Computed values

Within r2SCAN+D3(BJ)-ATM, a two-dimensional crystal of Ca2HgBr6 [C2/m] (3 layers) (remark: doubtful) is found to have a hole mass (harmonic mean over directions) of 0.886 m_e.
Within HSE, In_i^{0} in InBi [Cmce] (32-atom cell) is found to have a density of states within about 0.4 eV of the Fermi level of 0.446 states/eV per atom.
Within PET-MAD-S 1.6 (machine-learned potential), Y2TeSe2 [C2/m] is found to have an elastic Debye temperature of 245.6 K.
the SrSn2As2(11-20) surface [R-3m] (8.4 Å film) was studied in r²SCAN, where its ionization potential equals 4.0 eV.